DFT (r2SCAN) gives RuS2(001) surface (space group Pnnm, orthorhombic) (slab thickness = 19.8 Å) a mean nearest-neighbour distance of 2.247 Å, a distance between the top and bottom atomic planes of the slab of 17.98 Å and a separation of the closest pair of atoms of 2.152 Å.
DFT (PBE) gives TiSnTe4(110) surface (space group Imma, orthorhombic) (slab thickness = 5.7 Å) a mean nearest-neighbour distance of 2.719 Å, a distance between the top and bottom atomic planes of the slab of 4.637 Å and a separation of the closest pair of atoms of 2.592 Å.
DFT (PBEsol) predicts that α-Co(0001) surface (space group P63/mmc, hexagonal) (slab thickness = 13.9 Å) has a mean nearest-neighbour distance of 2.405 Å, a distance between the top and bottom atomic planes of the slab of 11.80 Å and a separation of the closest pair of atoms of 2.388 Å.
DFT (PBEsol) gives the (10-10) surface of WTiN2 (space group P-3m1) (9.8 Å film) a mean nearest-neighbour distance of 2.037 Å, a distance between the top and bottom atomic planes of the slab of 8.313 Å and a separation of the closest pair of atoms of 1.940 Å.
DFT (PBE) predicts that a sheet of Pb5Ge3Se8 has a mean nearest-neighbour distance of 2.687 Å, an out-of-plane distance between the outermost atoms of 2.867 Å, a lattice parameter a of 8.928 Å, a cell length b of 16.94 Å, a mean interatomic distance between germanium and its 3 nearest neighbouring atoms of 2.646 Å and a mean interatomic distance between lead and its 3 nearest neighbouring atoms of 2.918 Å.
DFT (PBE) predicts that PbGe(110) surface (space group F-43m, cubic) (slab thickness = 6.8 Å) has a mean nearest-neighbour distance of 2.794 Å, a distance between the top and bottom atomic planes of the slab of 5.292 Å and a separation of the closest pair of atoms of 2.783 Å.
DFT (PBE) predicts that CoSi2(11-20) surface (space group P-3m1, trigonal) (slab thickness = 4.2 Å) has a mean nearest-neighbour distance of 2.276 Å, a distance between the top and bottom atomic planes of the slab of 2.631 Å and a separation of the closest pair of atoms of 2.256 Å.
DFT (PBEsol) gives pyrite-type ZnSe2(110) surface (slab thickness = 4.4 Å) a mean nearest-neighbour distance of 2.416 Å, a distance between the top and bottom atomic planes of the slab of 4.406 Å and a separation of the closest pair of atoms of 2.398 Å.
DFT (PBEsol) gives PtNiSi2(100) surface (space group Pmn21, orthorhombic) (slab thickness = 3.5 Å) a mean nearest-neighbour distance of 2.235 Å, a distance between the top and bottom atomic planes of the slab of 1.768 Å and a separation of the closest pair of atoms of 2.188 Å.
DFT (PBEsol) predicts that a two-dimensional structure of AlP has a mean nearest-neighbour distance of 2.263 Å, an out-of-plane distance between the outermost atoms of 0.000 Å and a mean interatomic distance between phosphorus and its 3 nearest neighbouring atoms of 2.263 Å.
DFT (PBE) gives TiPdSi2(010) surface (space group Pmc21, orthorhombic) (slab thickness = 4.8 Å) a mean nearest-neighbour distance of 2.444 Å, a distance between the top and bottom atomic planes of the slab of 3.966 Å and a separation of the closest pair of atoms of 2.390 Å.
DFT (PBE) predicts that Y2Pt2BiSb(11-20) surface (space group R3m, rhombohedral) (slab thickness = 7.1 Å) has a mean nearest-neighbour distance of 2.806 Å, a distance between the top and bottom atomic planes of the slab of 5.273 Å and a separation of the closest pair of atoms of 2.720 Å.
DFT (PBE) predicts that B19 MoIr(110) surface (slab thickness = 8.2 Å) has a mean nearest-neighbour distance of 2.613 Å, a distance between the top and bottom atomic planes of the slab of 6.807 Å and a separation of the closest pair of atoms of 2.578 Å.
DFT-LDA gives wurtzite BP(11-20) surface (slab thickness = 9.5 Å) a mean nearest-neighbour distance of 1.896 Å, a distance between the top and bottom atomic planes of the slab of 7.987 Å and a separation of the closest pair of atoms of 1.843 Å.
DFT (PBEsol) predicts that alpha-GeTe(11-20) surface (slab thickness = 12.5 Å) has a mean nearest-neighbour distance of 2.789 Å, a distance between the top and bottom atomic planes of the slab of 10.62 Å and a separation of the closest pair of atoms of 2.779 Å.
DFT (PBEsol) predicts that ScInN2(001) surface (space group I41/amd, tetragonal) (slab thickness = 4.5 Å) has a mean nearest-neighbour distance of 2.189 Å, a distance between the top and bottom atomic planes of the slab of 2.380 Å and a separation of the closest pair of atoms of 2.090 Å.
DFT (PBE) predicts that Ta2Co(101) surface (space group I4/mcm, tetragonal) (slab thickness = 3.9 Å) has a mean nearest-neighbour distance of 2.382 Å, a distance between the top and bottom atomic planes of the slab of 2.067 Å and a separation of the closest pair of atoms of 2.336 Å.
DFT-LDA gives the (0001) surface of GeS2 (space group P3221) (9.2 Å film) a mean nearest-neighbour distance of 2.167 Å, a distance between the top and bottom atomic planes of the slab of 8.349 Å and a separation of the closest pair of atoms of 2.055 Å.
DFT (PBEsol) predicts that GaCl2(001) surface (space group Pnna, orthorhombic) (slab thickness = 14.2 Å) has a mean nearest-neighbour distance of 2.312 Å, a distance between the top and bottom atomic planes of the slab of 13.16 Å and a separation of the closest pair of atoms of 2.180 Å.
PBE+D3(BJ) gives a two-dimensional structure of BiIn2SbTe6 (space group Cm, monoclinic) (2-layer-thick film) a mean nearest-neighbour distance of 2.977 Å, an out-of-plane distance between the outermost atoms of 17.18 Å and an average interlayer spacing of 9.911 Å.
DFT (PBE) predicts that a film with its surfaces parallel to the (001) planes of NiSi (roughly 8 Å in thickness, outermost Si sites occupied by Ge) has a mean nearest-neighbour distance of 2.297 Å, an out-of-plane distance between the outermost atoms of 7.709 Å and a first-neighbor distance from a substitutional site to the film's host atoms of 2.393 Å.
DFT (PBEsol) predicts that TiSiC2(11-20) surface (space group P3m1, trigonal) (slab thickness = 6.5 Å) has a mean nearest-neighbour distance of 1.865 Å, a distance between the top and bottom atomic planes of the slab of 5.100 Å and a separation of the closest pair of atoms of 1.794 Å.
DFT (PBE) predicts that Na3Ag2Cl5(11-20) surface (space group R-3m, rhombohedral) (slab thickness = 6.1 Å) has a mean nearest-neighbour distance of 2.625 Å, a distance between the top and bottom atomic planes of the slab of 4.079 Å and a separation of the closest pair of atoms of 2.495 Å.
DFT (PBEsol) predicts that TiNbC(11-20) surface (space group P3m1, trigonal) (slab thickness = 6.1 Å) has a mean nearest-neighbour distance of 2.058 Å, a distance between the top and bottom atomic planes of the slab of 4.499 Å and a separation of the closest pair of atoms of 2.014 Å.
DFT (PBEsol) predicts that MnCoSi(100) surface (space group Pnma, orthorhombic) (slab thickness = 11.2 Å) has a mean nearest-neighbour distance of 2.286 Å, a distance between the top and bottom atomic planes of the slab of 10.54 Å and a separation of the closest pair of atoms of 2.162 Å.
DFT (PBE) gives MoGeSi(001) surface (space group Cmcm, orthorhombic) (slab thickness = 7.0 Å) a mean nearest-neighbour distance of 2.566 Å, a distance between the top and bottom atomic planes of the slab of 5.066 Å and a separation of the closest pair of atoms of 2.518 Å.
DFT (PBEsol) gives the (010) surface of HfPtSi2 (space group Pmn21) (5.7 Å film) a mean nearest-neighbour distance of 2.480 Å, a distance between the top and bottom atomic planes of the slab of 5.229 Å and a separation of the closest pair of atoms of 2.403 Å.
DFT (PBEsol) predicts that the (110) surface of TiFe (space group Pm-3m) (10.3 Å film) (remark: doubtful) has a mean nearest-neighbour distance of 2.467 Å, a distance between the top and bottom atomic planes of the slab of 8.301 Å and a separation of the closest pair of atoms of 2.378 Å.
DFT (PBE) gives wurtzite-derived ZnSiN2(010) surface (slab thickness = 9.5 Å) a mean nearest-neighbour distance of 1.792 Å, a distance between the top and bottom atomic planes of the slab of 8.346 Å and a separation of the closest pair of atoms of 1.663 Å.
DFT (PBE) gives the (100) surface of Hg4ZnTe5 (space group I-4m2) (7.0 Å film) a mean nearest-neighbour distance of 2.778 Å, a distance between the top and bottom atomic planes of the slab of 5.070 Å and a separation of the closest pair of atoms of 2.638 Å.
DFT (PBE) gives the (11-20) surface of NaBiS2 (space group R-3m) (6.1 Å film) a mean nearest-neighbour distance of 2.788 Å, a distance between the top and bottom atomic planes of the slab of 3.915 Å and a separation of the closest pair of atoms of 2.723 Å.
DFT (PBEsol) gives a film with its surfaces parallel to the (110) planes of CoFe (roughly 10 Å in thickness, outermost Fe sites occupied by Al) a mean nearest-neighbour distance of 2.373 Å, an out-of-plane distance between the outermost atoms of 8.148 Å and a first-neighbor distance from a substitutional site to the film's host atoms of 2.433 Å.